Simulation summary

Q: What does r²SCAN give for the (122) surface of Li6Sn2O7 in P-1?
A: The specific surface energy is 0.9 J/m2.

Q: What does r²SCAN give for the (102) facet of BiIn2P in I-42d?
A: The specific surface energy is 0.5 J/m2.

Q: What does r²SCAN give for the (0001) facet of Ru3CoY2 in R-3m?
A: The specific surface energy is 1.8 J/m2.

Task: estimate the r²SCAN result for the (010) facet of KSbB2O6 in Cc.
Answer: specific surface energy 1.0 J/m2

Task: estimate the r2SCAN+rVV10 result for the (10-17) facet of InNaSe2 in R-3m.
Answer: specific surface energy 0.5 J/m2

Task: estimate the r²SCAN result for the (010) facet of Al12Fe7 in P-1.
Answer: specific surface energy 1.7 J/m2

Task: estimate the r²SCAN result for the (111) facet of triiron silicide in Fm-3m.
Answer: specific surface energy 2.4 J/m2

Q: What does r²SCAN give for the (105) facet of Rh2ScSi2 in I4/mmm?
A: The specific surface energy is 1.8 J/m2.

Q: What does r²SCAN give for the (11-23) facet of HgMg4S5 in R3m?
A: The specific surface energy is 0.7 J/m2.

Task: estimate the r²SCAN result for the (111) facet of WVO4 in Pbcn.
Answer: specific surface energy 1.4 J/m2

Task: estimate the r²SCAN result for the (11-20) facet of Ca3Si4 in P6_3/m.
Answer: specific surface energy 0.9 J/m2

Q: What does r2SCAN+rVV10 give for the (131) facet of Sn6NiTm2 in Cmmm (spin-restricted)?
A: The specific surface energy is 1.1 J/m2.